We ran RPBE on rescaled PBEsol geometries on a freestanding nanowire (growth direction [0001], diameter 0.58 nm) of Co (cobalt) (#194) (10 atoms per period) (remark: a lower magnetic state may have been missed) and found that its maximum atomic magnetic moment is 1.96 μ_B, its algebraically smallest magnetic moment on any atom (largest moment defined as positive) is 1.82 μ_B and its net magnetic moment per 10-atom cell (sum of atomic moments) is 19.00 μ_B.
When a freestanding nanowire (growth direction [110], diameter 1.09 nm) of Ta (tantalum) (#229) (24 atoms per period) is calculated with PBEsol on rescaled r2SCAN geometries (remark: functionals differ widely on its moments), the maximum atomic magnetic moment is 0.00 μ_B.
When a free-standing (10-10) nanofilm (thickness 3.05 nm) of Ru (ruthenium) (#194) (26 atomic layers, Ru termination top and bottom, bulk-truncated d_12 = 0.78 Å) is calculated with DFT (r2SCAN) (remark: magnetic here, unlike the bulk, perhaps spuriously; functionals differ widely on its moments), the maximum atomic magnetic moment is 0.44 μ_B, the algebraically smallest magnetic moment on any atom (largest moment defined as positive) is -0.02 μ_B and the net magnetic moment per 26-atom cell (sum of atomic moments) is 0.96 μ_B.
We ran PBEsol on rescaled r2SCAN geometries on a free-standing (111) nanofilm (thickness 1.76 nm) of Rh (rhodium) (#225) (slab of 8 atomic layers, ordered N adlayer (8 atoms/nm²) on the top surface) (remark: functionals differ widely on its moments) and found that its maximum atomic magnetic moment is 0.00 μ_B.
When a free-standing 0.21 nm thick (110) film of RuAl (Pm-3m) (1 atomic layer) is calculated with PBEsol on rescaled r2SCAN geometries, the maximum atomic magnetic moment is 1.28 μ_B, the algebraically smallest magnetic moment on any atom (largest moment defined as positive) is -0.03 μ_B and the net magnetic moment per 2-atom cell (sum of atomic moments) is 1.25 μ_B.
We ran PBEsol on rescaled r2SCAN geometries on a free-standing (110) nanofilm (thickness 1.09 nm) of Ir (iridium) (#225) (slab of 8 atomic layers, ordered Cl adlayer (9.5 atoms/nm²) on the top surface) (remark: functionals differ widely on its moments) and found that its maximum atomic magnetic moment is 0.00 μ_B.
We ran RPBE on rescaled r2SCAN geometries on a freestanding nanowire (growth direction [110], diameter 0.43 nm) of NbAs (niobium arsenide) (#109) (Nb2As2 per period, 4 atoms in total) and found that its maximum atomic magnetic moment is 1.16 μ_B, its algebraically smallest magnetic moment on any atom (largest moment defined as positive) is -0.77 μ_B and its net magnetic moment per 4-atom cell (sum of atomic moments) is 0.39 μ_B.
We ran DFT (r2SCAN) on a freestanding nanowire (growth direction [111], diameter 0.59 nm) of CoSi (cobalt monosilicide) (#198) (Co10Si10 per period, 20 atoms in total) (remark: a lower magnetic state may have been missed; magnetic here, unlike the bulk, perhaps spuriously) and found that its maximum atomic magnetic moment is 1.45 μ_B, its algebraically smallest magnetic moment on any atom (largest moment defined as positive) is -0.04 μ_B and its net magnetic moment per 20-atom cell (sum of atomic moments) is 12.16 μ_B.
We ran r2SCAN on rescaled PBEsol geometries on a freestanding nanowire (growth direction [111], diameter 1.06 nm) of CoAl (cobalt aluminide) (#221) (Al19Co19 per period, 38 atoms in total) and found that its maximum atomic magnetic moment is 1.28 μ_B, its algebraically smallest magnetic moment on any atom (largest moment defined as positive) is -0.16 μ_B and its net magnetic moment per 38-atom cell (sum of atomic moments) is 12.68 μ_B.
We ran DFT (r2SCAN) on a freestanding nanowire (growth direction [100], diameter 0.46 nm) of NiAl (nickel monoaluminide) (#221) (Al2Ni2 per period, 4 atoms in total) (remark: the relaxation wasn't fully converged; magnetic here, unlike the bulk, perhaps spuriously; its moments gain little, and may vanish with more k-points) and found that its maximum atomic magnetic moment is 0.14 μ_B, its algebraically smallest magnetic moment on any atom (largest moment defined as positive) is 0.01 μ_B and its net magnetic moment per 4-atom cell (sum of atomic moments) is 0.30 μ_B.
When a freestanding nanowire (growth direction [111], diameter 0.61 nm) of Al3Sc (scandium trialuminide) (#221) (Al9Sc3 per period, 12 atoms in total) is calculated with RPBE on rescaled r2SCAN geometries (remark: functionals differ widely on its moments), the maximum atomic magnetic moment is 0.16 μ_B, the algebraically smallest magnetic moment on any atom (largest moment defined as positive) is 0.00 μ_B and the net magnetic moment per 12-atom cell (sum of atomic moments) is 0.56 μ_B.
We ran PBEsol on rescaled r2SCAN geometries on a free-standing (111) nanofilm (thickness 0.73 nm) of W (tungsten) (#229) (number of atomic layers N = 8) (remark: functionals differ widely on its moments) and found that its maximum atomic magnetic moment is 0.00 μ_B.